| formula | symmetry | case | method | remark | result |
|---|---|---|---|---|---|
| BaMg5Au2 | Immm | - | PET-OMAD-S (machine-learned potential) | - | formation energy from the elements -0.42 eV per atom |
| monoclinic CaYAgS3 | C2/m, No. 12 | point defect Bi_S (next to 4 Ag and 2 Y), sublattice concentration 1/18 | mBEEF | doubtful: it includes the strain energy of another functional's geometry | substitution energy E_sub 2.79 eV |
| Pd2CuSn | P4/mmm | neutral Pd vacancy (next to 4 Cu, 4 Pd and 4 Sn), 32-atom cell, from the pure elements | vdW-DF-cx | doubtful: it includes the strain energy of another functional's geometry | formation enthalpy 1.52 eV |
| rhombohedral Np2NSb | R-3m, No. 166 | (11-20) face, 6.7 Å thick film | MACE-MPA-0 (machine-learned potential) | - | surface energy per unit area 0.97 J/m² |
| Nb5W4Al | P4/mmm | (101) surface, 12.7 Å film | BEEF-vdW | - | electron work function 4.09 eV |
| monoclinic NbMoS2Se2 | Pm, No. 6 | neutral point defect Vac_S (site 3 of 4), 24-atom cell, chemical potentials of the pure elements | PET-MAD-S 1.6 (machine-learned potential) | doubtful: it includes the strain energy of another functional's geometry | formation enthalpy 3.17 eV |
| trigonal NiSiP2 | P3m1, No. 156 | (11-20) face, 5.2 Å thick film | HSE06 | doubtful | computed smallest direct gap 0.639 eV |
| monoclinic InGa6P3Sb4 | Cm, No. 8 | neutral point defect In_P (site 2 of 3), 42-atom host supercell | r²SCAN | - | average outward breathing displacement of the defect's nearest neighbours 0.159 Å; largest displacement of a host atom 0.243 Å |
| monoclinic WMoSSe3 | P2/m, No. 10 | sheet, layer number N = 1 | MACE-MPA-0+D3(BJ) (machine-learned potential) | - | formation energy from the elements -0.63 eV per atom |
| GaAlPSb | Cm | (010) surface, 10.2 Å film | mBEEF | - | computed smallest direct gap 1.357 eV |
| triclinic Cd2Hg4Se3S3 | P1, No. 1 | - | SOGGA11 | - | mixing enthalpy with respect to Cc CdHg2Se3 and Cc CdHg2S3 6.144 meV per atom |
| rhombohedral Zn3Si3WO12 | R3, No. 146 | - | SCAN0 | - | computed largest Eg near the Fermi energy 6.441 eV; computed E_gap (HOMO-LUMO) 6.441 eV |
| tetragonal LaZr2NbO8 | I-4, No. 82 | neutral point defect La_i, 24-atom cell, chemical potentials of the pure elements | SevenNet-0 (machine-learned potential) | - | formation enthalpy 2.47 eV |
| monoclinic In5Sn6 | C2/m, No. 12 | (100) face, 9.1 Å thick film | PBEsol | - | electron work function 4.16 eV |
| rhombohedral BiSbSe2Te | R3m, No. 160 | sheet, layer number N = 1 | LDA | - | ionization potential (IP) 5.81 eV |
| trigonal InGa3P3Sb | P3m1, No. 156 | (11-20) face, 8.1 Å thick film | HSE06 | - | computed energy gap 1.81 eV |
| wurtz-stannite Cu2ZnSiS4 | - | point defect In_Zn, sublattice concentration 1/4 | HSE06 | - | substitution energy E_sub 1.81 eV |
| Ba2CuO4 | I4/mmm | - | mBEEF | - | DOS within ~0.2 eV of EF 0.435 states/eV per atom |
| YFe4Ge2 | - | (100) film, about 7 Å thick, with Si for the outermost Ge | HSE06 | - | computed energy gap 0.00 eV |
| InAl4P2As3 | I-4m2 | neutral Al-on-As antisite (next to 4 Al), 30-atom cell, from the pure elements | SevenNet-l3i5 (machine-learned potential) | - | formation enthalpy 2.95 eV |
| hexagonal TeAsCl | P6_3mc, No. 186 | sheet, 5L | PET-OMat-S+D3(BJ) (machine-learned potential) | - | energy of cleavage 0.47 J/m² |
| rhombohedral AmBi | R-3m, No. 166 | point defect Pb_Bi, sublattice concentration 1/14 | PBEsol | - | a-axis lattice constant 4.491 Å; lattice constant c 11.12 Å; average bond length at the dopant site (6 nearest neighbors) 3.219 Å; relative change in volume per atom 0.041 % |
| tetragonal BaCoSi | P4/nmm, No. 129 | (100) face, 9.7 Å thick film | r²SCAN | - | DOS within ~0.2 eV of EF 0.626 states/eV per atom; spin polarization P close to the Fermi level 4.58 %; max. atomic spin moment ms 0.075 μB |
| LiO2Cl | P42/ncm | sheet, 3 layers | PBEsol+D3(BJ) | - | CBM depth below vacuum 1.24 eV |
| hexagonal ScPt3Al2 | P6_3/mmc, No. 194 | neutral point defect Vac_Sc, 48-atom host supercell | r²SCAN | - | DOS within ~0.4 eV of EF 0.293 states/eV per atom |
| tetragonal Cr8Ru | I4/mmm, No. 139 | - | MACE-MPA-0 (machine-learned potential) | - | atomic volume 12.0 A^3/atom |
| tetragonal Ag2CuAl | P4mm, No. 99 | (110) face, 8.5 Å thick film | PBEsol | doubtful | DOS within ~0.2 eV of EF 0.354 states/eV per atom |
| hexagonal Sr2RuGa3 | P6_3/mmc, No. 194 | (10-10) face, 5.0 Å thick film | PBEsol | - | surface energy per unit area 0.74 J/m² |
| TiNb2Mo6 | P-1 | - | r²SCAN | - | a-axis lattice constant 2.782 Å; lattice parameter b 6.889 Å; lattice constant c 7.769 Å; mass density 9.278 g/cm^3; mean distance to the closest neighbouring atom 2.701 Å; minimum interatomic distance 2.677 Å |
| SrCo4Ge6 | - | (001) film, about 8 Å thick (on the ordered crystal's own axes), with Sn for the outermost Ge | vdW-DF-cx | - | DOS within ~0.2 eV of EF 0.532 states/eV per atom |
| rhombohedral RbTbS2 | R-3m, No. 166 | - | PBEsol | - | max. atomic spin moment ms 5.864 μB |
| tetragonal Hf4MoPd3 | P4/mmm, No. 123 | - | HSE06 | doubtful: it includes the strain energy of another functional's geometry | formation energy from the elements -0.57 eV per atom |